Simulation summary

formula, space group, case, theory, 50% thermal conductivity accumulation frequency [cm^-1], 90% thermal conductivity accumulation frequency [cm^-1]
tetragonal Ca4As2S, "I-42d, no. 122", for T = 300 K, r2SCAN, 64, 180
monoclinic Ba2Cu(PO4)2, "C2/m, no. 12", for T = 600 K, r2SCAN, 50, 233
orthorhombic ZrSnSeS3, "Pmn21, no. 31", for T = 300 K, r2SCAN+rVV10, 39, 95
BaCa(SeO4)2, R-3, at 300 K, r2SCAN, 50, 163